DFT results

With harmonic transition-state theory on RPBE//rev-vdW-DF2, we obtain for the dissociation of MoO$_{2}$(NH$_{3}$)Br$_{2}$* into MoO$_{2}$Br$_{2}$* and NH$_{3}$* on Mo/N-terminated β-Mo$_{2}$N(001) a log10 of the forward rate constant in s⁻¹ at 200 °C of 7.0, a log10 of the forward rate constant in s⁻¹ at 300 °C of 8.2 and a log10 of the forward rate constant in s⁻¹ at 400 °C of 9.1.

Calculations on the reaction Ir(C2H4)2(Cp)* → Ir(C2H4)2* + (Cp)* on Ir(111) with harmonic transition-state theory on rev-vdW-DF2 (remark: this method missed its lab check on barriers; the path may rise further; only an estimate, as no saddle converged) yield a log10 of the forward rate constant in s⁻¹ at 200 °C of 8.2, a log10 of the forward rate constant in s⁻¹ at 300 °C of 9.2, a log10 of the forward rate constant in s⁻¹ at 400 °C of 9.9, a log10 k$_{b}$ (s⁻¹ per site, unit coverages) at 300 °C of -15.2 and a log₁₀ of the surface reaction probability per collision from the gas phase at 300 °C of -0.4.

With harmonic transition-state theory on RPBE//rev-vdW-DF2, we obtain for cyclo[CH(SiCl$_{3}$)CHCHCHCH]* → cyclo[CH(SiCl$_{2}$)CHCHCHCH]* + Cl* on Ru/Si-terminated CsCl-type RuSi(110) (remark: DFT didn't follow the whole path) a log10 of the forward rate constant in s⁻¹ at 200 °C of -7.7, a log10 of the forward rate constant in s⁻¹ at 300 °C of -4.0, a log10 of the forward rate constant in s⁻¹ at 400 °C of -1.5, a log10 k$_{b}$ (s⁻¹ per site, unit coverages) at 300 °C of -4.6 and a log₁₀ of the surface reaction probability per collision from the gas phase at 300 °C of -24.0.

With harmonic transition-state theory on optB88-vdW//rev-vdW-DF2, we obtain for the reaction BF* + H* → HF* + B* on Ru(0001) (remark: the same calculation in rev-vdW-DF2 missed its lab check on barriers) a base-10 logarithm of the per-site forward rate constant in s⁻¹ at 200 °C and unit coverages of -13.2, a base-10 logarithm of the per-site forward rate constant in s⁻¹ at 300 °C and unit coverages of -8.6, a base-10 logarithm of the per-site forward rate constant in s⁻¹ at 400 °C and unit coverages of -5.3 and a log10 k$_{b}$ (s⁻¹ per site, unit coverages) at 300 °C of 9.2.

With harmonic transition-state theory on RPBE//rev-vdW-DF2, we obtain for the reaction AlH2Br* → AlHBr* + H* on Mo(110) a log10 of the forward rate constant in s⁻¹ at 200 °C of 12.3, a log10 of the forward rate constant in s⁻¹ at 300 °C of 12.5, a log10 of the forward rate constant in s⁻¹ at 400 °C of 12.7 and a log₁₀ of the surface reaction probability per collision from the gas phase at 300 °C of 0.0.

Calculations on the reaction SiCl* + H* → HCl* + Si* on Co/Si-terminated CoSi(100) precovered with 16.2 Si per nm² (1.17 nm² cell) with harmonic transition-state theory on rev-vdW-DF2 (remark: this method missed its lab check on clean surfaces' barriers; the surface itself rearranges; the layer rearranges into a lower form than its reference; an adsorbed state may be short-lived; the barrier may be far too high, as the path may not begin at the reactant's lowest pose; the layer is metastable) yield a base-10 logarithm of the per-site forward rate constant in s⁻¹ at 200 °C and unit coverages of -10.6, a base-10 logarithm of the per-site forward rate constant in s⁻¹ at 300 °C and unit coverages of -6.4 and a base-10 logarithm of the per-site forward rate constant in s⁻¹ at 400 °C and unit coverages of -3.4.

With harmonic transition-state theory on r2SCAN+rVV10//rev-vdW-DF2, we obtain for Cl elimination from cyclo[CH(SiCl$_{2}$)CHCHCHCH]* to give cyclo[CH(SiCl)CHCHCHCH]* + Cl* on the Si-terminated (011) face of IrSi (b < a < c) (remark: the same calculation in rev-vdW-DF2 missed its lab check on barriers) a log10 of the forward rate constant in s⁻¹ at 200 °C of 8.5, a log10 of the forward rate constant in s⁻¹ at 300 °C of 9.3, a log10 of the forward rate constant in s⁻¹ at 400 °C of 9.8 and a log10 k$_{b}$ (s⁻¹ per site, unit coverages) at 300 °C of 8.0.

Calculations on the reaction ScI3* → ScI2* + I* on Sc/Si-terminated ScSi(010) (axes c < a < b) with harmonic transition-state theory on RPBE//rev-vdW-DF2 yield a log10 of the forward rate constant in s⁻¹ at 200 °C of 6.4, a log10 of the forward rate constant in s⁻¹ at 300 °C of 7.5, a log10 of the forward rate constant in s⁻¹ at 400 °C of 8.2 and a log₁₀ of the surface reaction probability per collision from the gas phase at 300 °C of 0.0.

Calculations on SiI$_{2}$CH$_{2}$CHCH$_{2}$* → CH$_{2}$CHCH$_{2}$* + SiI$_{2}$* on Si-terminated PtSi(011) (b < a < c) with harmonic transition-state theory on optB88-vdW//rev-vdW-DF2 (remark: the same calculation in rev-vdW-DF2 missed its lab check on barriers; a lower path, on which other bonds change too, may exist) yield a log10 of the forward rate constant in s⁻¹ at 200 °C of 0.9, a log10 of the forward rate constant in s⁻¹ at 300 °C of 3.3, a log10 of the forward rate constant in s⁻¹ at 400 °C of 5.0 and a log10 k$_{b}$ (s⁻¹ per site, unit coverages) at 300 °C of 5.9.

With harmonic transition-state theory on RPBE//rev-vdW-DF2, we obtain for cyclo[CH$_{2}$CH$_{2}$CH$_{2}$CH$_{2}$CHCH]* + * → cyclo[CH$_{2}$CH$_{2}$CH$_{2}$CHCHCH]* + H* over W(110) a log10 of the forward rate constant in s⁻¹ at 200 °C of 10.5, a log10 of the forward rate constant in s⁻¹ at 300 °C of 11.0, a log10 of the forward rate constant in s⁻¹ at 400 °C of 11.3, a log10 k$_{b}$ (s⁻¹ per site, unit coverages) at 300 °C of 7.3 and a log₁₀ of the surface reaction probability per collision from the gas phase at 300 °C of -2.4.

Calculations on the decomposition of SiCl$_{3}$N(CH$_{3}$)$_{2}$* to N(CH$_{3}$)$_{2}$* + SiCl$_{3}$* on the Si-terminated (10-11) facet of hexagonal-phase MoSi$_{2}$ with harmonic transition-state theory on RPBE//rev-vdW-DF2 (remark: the reactant is unbound in this method, so this means little) yield a log10 of the forward rate constant in s⁻¹ at 200 °C of -5.9, a log10 of the forward rate constant in s⁻¹ at 300 °C of -2.9 and a log10 of the forward rate constant in s⁻¹ at 400 °C of -0.8.

With harmonic transition-state theory on RPBE//rev-vdW-DF2, we obtain for the reaction TiBr4* → TiBr3* + Br* on Si-terminated C54-TiSi2(111) precovered with 8.8 Si per nm² (1.36 nm² cell) (remark: may be too fast, as any rise to the separated fragments isn't counted; the reactant is unbound in this method, so this means little) a log10 of the forward rate constant in s⁻¹ at 200 °C of 7.9, a log10 of the forward rate constant in s⁻¹ at 300 °C of 8.7 and a log10 of the forward rate constant in s⁻¹ at 400 °C of 9.3.

Calculations on the reaction CHNH* → CNH* + H* on Al/Sc-terminated Al3Sc(111) with harmonic transition-state theory on rev-vdW-DF2 (remark: this method missed its lab check on barriers) yield a log10 of the forward rate constant in s⁻¹ at 200 °C of -2.1, a log10 of the forward rate constant in s⁻¹ at 300 °C of 0.6, a log10 of the forward rate constant in s⁻¹ at 400 °C of 2.6 and a log10 k$_{b}$ (s⁻¹ per site, unit coverages) at 300 °C of 4.7.

With harmonic transition-state theory on rev-vdW-DF2, we obtain for dissociation of adsorbed SiFCH₃ into adsorbed SiCH₃ and an adsorbed F atom on Ni-terminated δ-Ni₂Si(100) (axes b < a < c) (remark: this method missed its lab check on barriers) a log10 of the forward rate constant in s⁻¹ at 200 °C of 4.6, a log10 of the forward rate constant in s⁻¹ at 300 °C of 6.1, a log10 of the forward rate constant in s⁻¹ at 400 °C of 7.2 and a log10 k$_{b}$ (s⁻¹ per site, unit coverages) at 300 °C of 8.5.

Calculations on the dissociation step *CH$_{2}$NCH$_{2}$ → *CH$_{2}$N + *CH$_{2}$ on the (100) facet of TiN terminated by both N and Ti with harmonic transition-state theory on rev-vdW-DF2 (remark: this method missed its lab check on barriers) yield a log10 of the forward rate constant in s⁻¹ at 200 °C of -4.8, a log10 of the forward rate constant in s⁻¹ at 300 °C of -1.5, a log10 of the forward rate constant in s⁻¹ at 400 °C of 0.9 and a log10 k$_{b}$ (s⁻¹ per site, unit coverages) at 300 °C of 6.0.

Calculations on the bond-breaking step CHCHC* → CCHC* + H* on iodine-precovered rhodium (111), 4.0 I nm⁻² (simulation cell of 1.01 nm² in the surface plane) with harmonic transition-state theory on r2SCAN+rVV10//rev-vdW-DF2 (remark: the same calculation in rev-vdW-DF2 missed its lab check on clean surfaces' barriers; the slab's lower magnetic state isn't used) yield a log10 of the forward rate constant in s⁻¹ at 200 °C of 5.6, a log10 of the forward rate constant in s⁻¹ at 300 °C of 6.9, a log10 of the forward rate constant in s⁻¹ at 400 °C of 7.8 and a log10 k$_{b}$ (s⁻¹ per site, unit coverages) at 300 °C of 8.7.

With harmonic transition-state theory on RPBE//rev-vdW-DF2, we obtain for N(CH$_{3}$)$_{2}$ loss from surface-bound Al(N(CH$_{3}$)$_{2}$), with both fragments remaining adsorbed, on Al/Ir-terminated IrAl(110) a log10 of the forward rate constant in s⁻¹ at 200 °C of -8.5, a log10 of the forward rate constant in s⁻¹ at 300 °C of -5.0, a log10 of the forward rate constant in s⁻¹ at 400 °C of -2.6 and a log10 k$_{b}$ (s⁻¹ per site, unit coverages) at 300 °C of 9.5.

Calculations on surface decomposition of SiF$_{2}$* to SiF* + F* on the Si termination of TaSi$_{2}$(10-12) with harmonic transition-state theory on optB88-vdW//rev-vdW-DF2 (remark: the same calculation in rev-vdW-DF2 missed its lab check on barriers; the surface itself rearranges) yield a log10 of the forward rate constant in s⁻¹ at 200 °C of 7.1, a log10 of the forward rate constant in s⁻¹ at 300 °C of 7.9, a log10 of the forward rate constant in s⁻¹ at 400 °C of 8.5, a log10 k$_{b}$ (s⁻¹ per site, unit coverages) at 300 °C of 7.8 and a log₁₀ of the surface reaction probability per collision from the gas phase at 300 °C of 0.0.

Calculations on the reaction Co(CH3CH(CH2)CH3)Cl* → Co(CH3C(CH2)CH3)Cl* + H* on Al/Co-terminated CoAl(110) with harmonic transition-state theory on optB88-vdW//rev-vdW-DF2 (remark: the same calculation in rev-vdW-DF2 missed its lab check on barriers; the program warned about an electronic state; the barrier may be too low, as DFT didn't follow the whole path; the saddle is mainly another motion than the bond's breaking) yield a log10 of the forward rate constant in s⁻¹ at 200 °C of 10.2, a log10 of the forward rate constant in s⁻¹ at 300 °C of 10.7 and a log10 of the forward rate constant in s⁻¹ at 400 °C of 11.1.

With harmonic transition-state theory on RPBE//rev-vdW-DF2, we obtain for the *Al(CH$_{3}$CH(CH$_{2}$)CH$_{3}$)2 + *RhCl(CO)$_{2}$ → *Al(CH$_{3}$CH(CH$_{2}$)CH$_{3}$)2Cl + *Rh(CO)$_{2}$ step over the Al–Rh-terminated RhAl (110) facet a base-10 logarithm of the per-site forward rate constant in s⁻¹ at 200 °C and unit coverages of 7.7, a base-10 logarithm of the per-site forward rate constant in s⁻¹ at 300 °C and unit coverages of 8.5 and a base-10 logarithm of the per-site forward rate constant in s⁻¹ at 400 °C and unit coverages of 9.1.

With harmonic transition-state theory on RPBE//rev-vdW-DF2, we obtain for the surface reaction CF$_{2}$C(O)CHC(CF$_{3}$)O_ads → CF$_{2}$C(O)CHC(CF$_{2}$)O_ads + F_ads on single-crystal Cu(111) a log10 of the forward rate constant in s⁻¹ at 200 °C of 1.9, a log10 of the forward rate constant in s⁻¹ at 300 °C of 3.9, a log10 of the forward rate constant in s⁻¹ at 400 °C of 5.3 and a log10 k$_{b}$ (s⁻¹ per site, unit coverages) at 300 °C of 9.7.

With harmonic transition-state theory on r2SCAN+rVV10//rev-vdW-DF2, we obtain for *Co(CH$_{2}$CCH$_{2}$) → *Co + *CH$_{2}$CCH$_{2}$ on Co(0001) (remark: the same calculation in rev-vdW-DF2 missed its lab check on barriers; the program warned about an electronic state) a log10 of the forward rate constant in s⁻¹ at 200 °C of 5.4, a log10 of the forward rate constant in s⁻¹ at 300 °C of 6.7, a log10 of the forward rate constant in s⁻¹ at 400 °C of 7.7 and a log10 k$_{b}$ (s⁻¹ per site, unit coverages) at 300 °C of 11.5.

Calculations on the dissociation of SiClI$_{3}$* into SiI$_{3}$* and Cl* on the Si-terminated TiSi(210) surface (lattice parameters b < c < a) with harmonic transition-state theory on rev-vdW-DF2 (remark: this method missed its lab check on barriers; an adsorbate has partly split; an earlier saddle may be higher; it probably has a faster way to split; no saddle was found on the path) yield a log10 of the forward rate constant in s⁻¹ at 200 °C of 13.0, a log10 of the forward rate constant in s⁻¹ at 300 °C of 13.1, a log10 of the forward rate constant in s⁻¹ at 400 °C of 13.1 and a log10 k$_{b}$ (s⁻¹ per site, unit coverages) at 300 °C of 7.3.

With harmonic transition-state theory on r2SCAN+rVV10//rev-vdW-DF2, we obtain for the dissociation step *CH$_{3}$C(O)$_{2}$CHC(CH$_{3}$)O → *CH$_{3}$C(CH)O + *CH$_{3}$C(O)O on the (111) facet of Ni (remark: the same calculation in rev-vdW-DF2 missed its lab check on barriers) a log10 of the forward rate constant in s⁻¹ at 200 °C of 9.2, a log10 of the forward rate constant in s⁻¹ at 300 °C of 9.9, a log10 of the forward rate constant in s⁻¹ at 400 °C of 10.5 and a log10 k$_{b}$ (s⁻¹ per site, unit coverages) at 300 °C of -0.2.

With harmonic transition-state theory on RPBE//rev-vdW-DF2, we obtain for the surface reaction Al(N(CH$_{3}$)$_{2}$)2Br(ads) → Al(N(CH$_{3}$)$_{2}$)Br(ads) + N(CH$_{3}$)$_{2}$(ads) on Al$_{3}$Ti(110) with Al termination a log10 of the forward rate constant in s⁻¹ at 200 °C of 4.6, a log10 of the forward rate constant in s⁻¹ at 300 °C of 6.1, a log10 of the forward rate constant in s⁻¹ at 400 °C of 7.2, a log10 k$_{b}$ (s⁻¹ per site, unit coverages) at 300 °C of 3.9 and a log₁₀ of the surface reaction probability per collision from the gas phase at 300 °C of -2.8.

Calculations on the reaction W(N(CH3)2)* + H* → W* + HN(CH3)2* on Si-terminated tetragonal WSi2(112) with harmonic transition-state theory on rev-vdW-DF2 (remark: this method missed its lab check on barriers; only an estimate, as no saddle converged) yield a base-10 logarithm of the per-site forward rate constant in s⁻¹ at 200 °C and unit coverages of -8.1, a base-10 logarithm of the per-site forward rate constant in s⁻¹ at 300 °C and unit coverages of -4.5, a base-10 logarithm of the per-site forward rate constant in s⁻¹ at 400 °C and unit coverages of -2.0 and a log10 k$_{b}$ (s⁻¹ per site, unit coverages) at 300 °C of 7.2.

With harmonic transition-state theory on rev-vdW-DF2, we obtain for surface decomposition of SiH$_{2}$Cl$_{2}$* to SiH$_{2}$Cl* + Cl* on the Si termination of NiSi$_{2}$(111) (remark: this method missed its lab check on barriers) a log10 of the forward rate constant in s⁻¹ at 200 °C of 6.2, a log10 of the forward rate constant in s⁻¹ at 300 °C of 7.2, a log10 of the forward rate constant in s⁻¹ at 400 °C of 8.0, a log10 k$_{b}$ (s⁻¹ per site, unit coverages) at 300 °C of -0.2 and a log₁₀ of the surface reaction probability per collision from the gas phase at 300 °C of -5.7.

Calculations on the reaction (Cp)* → CHCHCHCHCH* on Ni/Si-terminated NiSi(111) with harmonic transition-state theory on rev-vdW-DF2 (remark: this method missed its lab check on barriers) yield a log10 of the forward rate constant in s⁻¹ at 200 °C of -3.4, a log10 of the forward rate constant in s⁻¹ at 300 °C of -0.5, a log10 of the forward rate constant in s⁻¹ at 400 °C of 1.6 and a log10(k$_{rev}$/s⁻¹) at 300 °C of 3.0.

Calculations on the reaction CH3CH* → CH3* + CH* on Al-terminated RuAl(100) with harmonic transition-state theory on rev-vdW-DF2 (remark: this method missed its lab check on barriers) yield a log10 of the forward rate constant in s⁻¹ at 200 °C of -2.2, a log10 of the forward rate constant in s⁻¹ at 300 °C of 0.5, a log10 of the forward rate constant in s⁻¹ at 400 °C of 2.4 and a log10 k$_{b}$ (s⁻¹ per site, unit coverages) at 300 °C of -0.4.

With harmonic transition-state theory on r2SCAN+rVV10//rev-vdW-DF2, we obtain for the transfer of one Cl atom from SiCl$_{3}$N(C(CH$_{3}$)(NCH(CH$_{3}$)$_{2}$))(CH(CH$_{3}$)$_{2}$)* to the Si-terminated CoSi$_{2}$(111) surface, leaving SiCl$_{2}$N(C(CH$_{3}$)(NCH(CH$_{3}$)$_{2}$))(CH(CH$_{3}$)$_{2}$)* (remark: the same calculation in rev-vdW-DF2 missed its lab check on barriers; a lower, chelated state may have been missed) a log10 of the forward rate constant in s⁻¹ at 200 °C of 0.7, a log10 of the forward rate constant in s⁻¹ at 300 °C of 2.7 and a log10 of the forward rate constant in s⁻¹ at 400 °C of 4.2.

With harmonic transition-state theory on optB88-vdW//rev-vdW-DF2, we obtain for Ta(NH$_{2}$)I$_{2}$* dissociation to Ta(NH)I$_{2}$* + H* over ε-TaN(10-11) with N termination (remark: the same calculation in rev-vdW-DF2 missed its lab check on barriers) a log10 of the forward rate constant in s⁻¹ at 200 °C of 6.1, a log10 of the forward rate constant in s⁻¹ at 300 °C of 7.3, a log10 of the forward rate constant in s⁻¹ at 400 °C of 8.1 and a log10 k$_{b}$ (s⁻¹ per site, unit coverages) at 300 °C of -6.2.